First-principles data

Zn3Al2SeS5 [R3, #146]; r²SCAN; S c-axis RMS displacement at 298 K: 0.093 Å; square root of the mean-square displacement (MSD) of S along an axis normal to c at 298 K: 0.100 Å
MnAu4 [I4/m]; r²SCAN; Mn c-axis RMS displacement at 298 K: 0.095 Å; square root of the mean-square displacement (MSD) of Mn along an axis normal to c at 298 K: 0.096 Å; Au c-axis RMS displacement at 298 K: 0.095 Å; square root of the mean-square displacement (MSD) of Au along an axis normal to c at 298 K: 0.094 Å
Ho2O2(SO4) [C2/c, #15]; r²SCAN; rms displacement u_rms of Ho along [100] at T = 298 K: 0.075 Å; r.m.s. amplitude of vibration of holmium parallel to the b axis at 298 K: 0.066 Å; Ho c-axis RMS displacement at 298 K: 0.067 Å; rms displacement u_rms of S along [100] at T = 298 K: 0.073 Å; r.m.s. amplitude of vibration of sulfur parallel to the b axis at 298 K: 0.064 Å; S c-axis RMS displacement at 298 K: 0.068 Å
LuRe2 [P63/mmc, #194]; r²SCAN; Lu c-axis RMS displacement at 298 K: 0.063 Å; square root of the mean-square displacement (MSD) of Lu along an axis normal to c at 298 K: 0.065 Å; Re c-axis RMS displacement at 298 K: 0.059 Å; square root of the mean-square displacement (MSD) of Re along an axis normal to c at 298 K: 0.060 Å